First-principles data

## a-GaZnO (Ga:Zn = 1:5), O atom (neighbours Ga at 1.77 Å (which has 3 O), Zn at 1.96 Å (4 O), Zn at 2.02 Å (4 O); 1.86 Å from the defect) at an O vacancy (charge +2; the missing O was bonded to 1 Ga and 2 Zn; nearest metals Zn at 2.0 Å, Ga at 2.0 Å, Zn at 2.5 Å, Zn at 3.2 Å and Ga at 3.2 Å), 1 eV broadening, energy scale calibrated to ZnO's measured peak
LAK with a full core hole on r²SCAN geometries results
remark: such values missed their lab check; a learned potential made the glass
X-ray absorption peak energy Ep (O K edge, 5th of 5 peaks): 546.1 eV

## rutile tin(IV) oxide (P4_2/mnm, No. 136), Tc_Sn center, charge +2, spin 1/2, about D2h symmetry, nucleus: Tc with 6 O at 1.89 to 1.93 Å, part of the defect and with the most spin
DD-PBE0 on HSE06 geometries results
remark: not checked against measurements
⁹⁹Tc quadrupole coupling χ = eQV_zz/h: -27.6 MHz

## low-cristobalite SiO2(101) (single-silanol coverage: 4.9 nm⁻²), band of the torsion of CH3 bonded to N (mixed with the skeletal bend at Hf bonded to three N and two O; skeletal bend at N bonded to two C and Hf; one mode per cell) at the reacting site after the step O-H* + HfCp(NMe2)3 → O-Hf(NMe2)3* + CpH, 1.6 nm² cell
PBEsol results
remark: not checked against measurements; the product may have lower forms; less sure, as it couples to atoms that were held; rough, from few k-points
absolute IR intensity A per cell (E ∥ surface, both directions summed): 46 km/mol

## a-GaZnO (Ga:Zn = 2:1), O atom (bonded to 2 Ga and 1 Zn; 2.65 Å from the defect) at an O vacancy holding two H (charge +2; as one H on metal and a hydroxyl; the missing O was bonded to 2 Ga and 2 Zn; nearest metals Ga at 1.9 Å, Zn at 1.9 Å, Ga at 2.4 Å, Zn at 2.5 Å and Zn at 3.3 Å)
r2SCAN results
remark: such values missed their lab check; a learned potential made the glass
¹⁷O quadrupole coupling constant (C_Q): 4.92 MHz
ηQ: 0.62